Calculated properties

Q: What does DFT-PBEsol give for In_Sr (4-fold site) in SrHfO3 (space group Cmcm) (sublattice concentration 1/8)?
A: The substitution energy E_sub is 5.22 eV.

Q: What does DFT-HSE06 give for Sn_Ru in ordered RuCl2.5I0.5 (space group Amm2) (sublattice concentration 1/8) (remark: doubtful: it includes the strain energy of another functional's geometry)?
A: The substitution energy E_sub is -1.09 eV.

Task: estimate the r2SCAN+rVV10 result for Al substituting for Co in V2CoGa (space group P4/mmm) (1 in 8) (remark: doubtful: it includes the strain energy of another functional's geometry).
Answer: substitution energy E_sub -1.99 eV

Task: estimate the r2SCAN+rVV10 result for Te_S (next to 6 Mg) in MgPbSSe (space group P-6m2) (sublattice concentration 1/8).
Answer: substitution energy E_sub 1.21 eV

Task: estimate the optB88-vdW result for Sc_Hf in YHfGe (space group P4/nmm) (sublattice concentration 1/8) (remark: doubtful: it includes the strain energy of another functional's geometry).
Answer: substitution energy E_sub -0.09 eV

Q: What does PET-OMAD-S (machine-learned potential) give for Ti_Zr (8-fold site) in Zr5GaSn3 (space group P6_3/mcm) (sublattice concentration 1/20)?
A: The substitution energy E_sub is 0.40 eV.

Task: estimate the DFT-PBEsol result for Al_Zn in MnNi6Zn (space group P4/mmm) (sublattice concentration 1/4).
Answer: substitution energy E_sub -1.23 eV

Task: estimate the DFT-HSE06 result for Pt substituting for Pd (site 1 of 4) in Pd13Al9 (space group P-3m1) (1 in 26).
Answer: substitution energy E_sub -0.02 eV